First-principles data

crystal	case	functional	computed band gap [eV]
PtS2	two-dimensional crystal	HSE06@PBE	2.5